First-principles data

formula & symmetry & case & theory & remark & result \\
\hline
monoclinic Ba2YS3(010) slab & C2/m & 6.3 Å thick layer & GGA-PBEsol & - & surface energy 0.97 J m⁻² \\
monoclinic ZrO2 & - & Ru at the Zr position, 1 in every 8 substituted & r²SCAN & - & total magnetization of the cell 2 Bohr magnetons; largest on-site spin moment 1.249 Bohr magnetons \\
orthorhombic PdAl2 & Pnma & Ga at the Al position (10-fold site), 1 in every 16 substituted & MS-B86bl & doubtful: it includes the strain energy of another functional's geometry & substitution energy E_sub 0.16 eV \\
trigonal Ti6Bi2N(0001) slab & P-3m1 & 14.4 Å thick layer & r²SCAN+rVV10+SOC & - & surface energy 1.74 J m⁻² \\
hexagonal Ga2TeS & P63mc & ultrathin sheet, 2L & HSE06+D3(BJ) & - & computed Eg^dir 1.257 eV \\
tetragonal BeAg2I4(101) slab & I-42m & 5.6 Å thick layer & GGA-PBEsol & - & VBM depth below vacuum 5.92 eV \\
Li5SbO5 & C2/m & - & HSE & - & computed energy gap 4.98 eV \\
tetragonal MnPd14Au & P4/mmm & neutral vacancy on the Pd sublattice (site 2 of 5), 32 atoms/cell & HSE & - & density of electronic states g(E) within roughly 0.4 eV on either side of the Fermi level 0.535 states/eV per atom; spin polarization ratio near the Fermi energy -61.54 %; total magnetization of the cell 19.1 Bohr magnetons; largest on-site spin moment 4.495 Bohr magnetons \\
tetragonal Ti5Ru3(110) slab & P4/mmm & 8.6 Å thick layer & r²SCAN+SOC & - & density of electronic states g(E) within roughly 0.2 eV on either side of the Fermi level 0.668 states/eV per atom \\
Cu2ZnGeTe4 & I-42m & V substituting for Zn, 1 in 5 & r²SCAN+D3(BJ) & doubtful & substitution energy E_sub 0.75 eV \\
tetragonal Sc5SnBi4(001) slab & I4/m & 8.9 Å thick layer & r²SCAN+D3(BJ)+SOC & - & density of electronic states g(E) within roughly 0.2 eV on either side of the Fermi level 0.390 states/eV per atom \\
tetragonal Rb2MnCl5Br & I4mm & - & SCAN+rVV10 & - & largest on-site spin moment 2.998 Bohr magnetons \\
Sr5Au4Ge & P4/mmm & - & MACE-MPA-0 (machine-learned potential) & - & elastic constant C44 17.36 GPa; Poisson's ratio (Voigt–Reuss–Hill average) 0.284; longitudinal acoustic velocity (polycrystalline average) 2.738 km/s; shear sound speed (polycrystalline) 1.503 km/s; Debye temperature from elastic wave velocities 162.9 K \\
tetragonal La5SiTe4(001) slab & I4/m & 12.7 Å thick layer & r²SCAN & - & surface energy 0.48 J m⁻² \\
orthorhombic Mn2Al2SiGe & Imma & - & optPBE-vdW & - & net spin moment 0.53 μ_B/atom \\
tetragonal Pd9CuBi2 & P4/mmm & neutral Cu on the Bi site, 24-atom host supercell, chemical potentials taken from the elemental phases & r²SCAN & - & formation energy E_f 1.23 eV \\